r2SCAN run on amorphous mixed oxide of indium, gallium and zinc in the atomic proportions 3:1:2, In atom (bonded to 5 O at 2.02 to 2.23 Å), quenched structure 3, no defects (remark: such values missed their lab check, which had only other elements; a learned potential made the glass) finished: quadrupole coupling C_Q of ¹¹⁵In = -190 MHz, field-gradient asymmetry η = 0.84